Computed values

When self-trapped holes (a peroxide at charge +2) in amorphous Ga-Zn oxide (Ga:Zn = 1:2) (on atoms within a few Å of an O site at the VBM, initial O–Zn bond lengths 1.94, 1.95, 1.99 and 2.04 Å) is calculated with DFT-HSE06 (remark: a learned potential made the glass; not checked against measurements, and a related check on crystals missed; a single hole may be bound too weakly; one site in one model), the effective U parameter (correlation energy) is -0.38 eV.

We ran HSE06 (relaxed in HSE06) on interstitial O in amorphous In-Zn oxide (In:Zn = 1:5) (at a site where it rests at charge 0 as a peroxide ion, with O bonded to In at 2.16 Å, In at 2.21 Å, and O bonded to Zn at 1.97 Å, Zn at 2.00 Å) (remark: a learned potential made the glass; not checked against measurements, and a related check on crystals missed; one site in one model; includes a lasting rearrangement of the glass; a lower form of another sort isn't counted) and found that its effective U parameter (correlation energy) is -0.55 eV.

We ran DFT-HSE06 on C interstitial near the 4H-SiC(11-20)/nitrided SiO2 interface (0.9 Å into a-SiO2 from interface 2, q = +2: 1 N neighbours, q = -2: 1 H + 1 O + 2 Si neighbours) (remark: one site in one model; the defect moves or rebonds away from this site; this method missed its lab check) and found that its Hubbard U of the defect level, U_eff, with q = 0 as the middle charge state is 2.76 eV.

We ran DFT-HSE06 on V_O near the a-ZrO2/a-SiO2 interface (4.1 Å deep in the a-SiO2 layer measured from interface 2, bonded to 2 Si) (remark: one site in one model; not converged with the cell's size; this method missed its lab check) and found that its Hubbard U of the defect level, U_eff, with q = +1 as the middle charge state is -1.78 eV.

We ran DFT-HSE06 on interstitial H near the interface of GeO2 on Ge(111) (5.8 Å into the amorphous GeO2 from interface 1, bonded to 1 O at charge +1, bonded to 1 O at charge -1) (remark: one site in one model; includes a wider rearrangement of the stack; the H stays a proton, with its electrons on the stack's own atoms; its depth differs with its charge; this method missed its lab check) and found that its Hubbard U of the defect level, U_eff, with q = 0 as the middle charge state is -0.86 eV.

We ran DFT-r2SCAN on O_i in a-Ga-Zn-O (Ga:Zn = 1:1) (at a site where it rests at charge 0 as a peroxide ion, with O bonded to Zn at 1.96 Å, Zn at 2.07 Å, and O bonded to Zn at 2.03 Å, Zn at 2.16 Å, Zn at 2.19 Å, Zn at 2.42 Å) (remark: a learned potential made the glass; not checked against measurements, and a related check on crystals missed; a single hole may be bound too weakly; one site in one model; may include the glass's own relaxation; a lower form of another sort isn't counted) and found that its effective U parameter (correlation energy) is -0.12 eV.

When a near-interface V_Ga for SiO2 on polar-face GaN (d = 6.0 Å from interface 1 into GaN, (0001) Ga-face of GaN abutting SiO2, NN: 4 N) is calculated with DFT-HSE06 (remark: one site in one model; the defect moves or rebonds away from this site; not converged with the cell's size; an unsure charge correction; this method missed its lab check), the Hubbard U of the defect level, U_eff, with q = +3 as the middle charge state is 0.93 eV and the Hubbard U of the defect level, U_eff, with q = +2 as the middle charge state is -0.16 eV.

When an O vacancy near the interface of amorphous HfO2 on amorphous Al2O3 (1.9 Å into the amorphous Al2O3 from interface 1, at a site bonded to 3 Al) is calculated with TASK (remark: one site in one model; not converged with the cell's size; a lower structure may be missing; the same calculation in HSE06 missed its lab check), the Hubbard U of the defect level, U_eff, with q = +1 as the middle charge state is -0.58 eV.

We ran HSE06 (relaxed in HSE06) on interstitial O2 in amorphous In-Zn-O (In:Zn = 1:3) (mean over sites next to voids) (remark: a learned potential made the glass; not checked against measurements, and a related check on crystals missed) and found that its effective U parameter (correlation energy) is 0.47 eV.

We ran HISS on O interstitial near the amorphous La2O3/amorphous SiO2 interface (site in a-La2O3 at 1.8 Å from interface no. 1, coordinated by 4 La in the +2 state and by 4 La in the -2 state) (remark: one site in one model; includes a wider rearrangement of the stack; the defect moves or rebonds away from this site; not converged with the cell's size; the same calculation in HSE06 missed its lab check) and found that its Hubbard U of the defect level, U_eff, with q = 0 as the middle charge state is 1.79 eV and its Hubbard U of the defect level, U_eff, with q = -1 as the middle charge state is -1.45 eV.

We ran DFT-r2SCAN on N-on-O substitutional defect near the amorphous SiO2/amorphous InGaZnO4 heterointerface (a-InGaZnO4 side, 1.3 Å from interface 1, local coordination 1 Ga + 2 In) (remark: one site in one model; not converged with the cell's size; the same calculation in HSE06 missed its lab check) and found that its Hubbard U of the defect level, U_eff, with q = 0 as the middle charge state is 0.98 eV.

When a missing aluminum atom near the interface of Al0.5Ga0.5N coherently grown on GaN(0001) (1.6 Å into Al0.5Ga0.5N from interface 1, Ga-face (0001) GaN against Al0.5Ga0.5N, site bonded to 4 N) is calculated with DFT-HSE06 (remark: one site in one model; this method missed its lab check), the Hubbard U of the defect level, U_eff, with q = -1 as the middle charge state is 0.39 eV and the Hubbard U of the defect level, U_eff, with q = -2 as the middle charge state is 0.37 eV.